the surface reaction Mo(CH2CHCH2)* + H* = Mo* + CH3CHCH2* on the (110) facet of Mo was studied in harmonic transition-state theory on RPBE//rev-vdW-DF2, where its log10 of the forward rate constant in s⁻¹ (200 °C, per site at unit coverages) equals 1.5, its log10 of the forward rate constant in s⁻¹ (300 °C, per site at unit coverages) equals 3.6, its log10 of the forward rate constant in s⁻¹ (400 °C, per site at unit coverages) equals 5.1 and its log10 of the backward rate constant in s⁻¹ (300 °C, per site at unit coverages) equals 6.5.